r2SCAN meta-GGA predicts that WRhPt [#107] has a N(EF) including spin-orbit coupling of 0.71 per eV per atom and a SOC-corrected cohesive energy of 6.23 eV/atom.

r2SCAN meta-GGA gives TlAg₂F₆ [#14] a N(EF) including spin-orbit coupling of 0.23 per eV per atom.

r2SCAN meta-GGA predicts that HfTiMo [#38] has a N(EF) including spin-orbit coupling of 1.19 per eV per atom.

r2SCAN meta-GGA predicts that Th₃SnC [#63] has a N(EF) including spin-orbit coupling of 0.74 per eV per atom.

r2SCAN meta-GGA gives Hf₅Co₂Pt [#140] a N(EF) including spin-orbit coupling of 1.06 per eV per atom and a SOC-corrected cohesive energy of 6.01 eV/atom.

r2SCAN meta-GGA gives Pd13Te2 [P-1] a N(EF) including spin-orbit coupling of 0.67 per eV per atom.

r2SCAN+rVV10 gives Ho5NiSb2 [Pnma] (remark: 4f levels left out) a N(EF) including spin-orbit coupling of 0.56 per eV per atom.

r2SCAN meta-GGA predicts that BaMg2Sn4 [Immm] has a N(EF) including spin-orbit coupling of 0.26 per eV per atom.

r2SCAN meta-GGA predicts that Y₂Pd₃AuSn₄ [#115] has a N(EF) including spin-orbit coupling of 0.40 per eV per atom.

r2SCAN+rVV10 predicts that Ag₃AlTe₄ [#121] has a N(EF) including spin-orbit coupling of 0.56 per eV per atom.

r2SCAN meta-GGA gives NaPt5Ge2 [Immm] a N(EF) including spin-orbit coupling of 0.32 per eV per atom.

r2SCAN meta-GGA predicts that CaZrTaIr₂ [#119] has a N(EF) including spin-orbit coupling of 0.53 per eV per atom and a SOC-corrected cohesive energy of 6.28 eV/atom.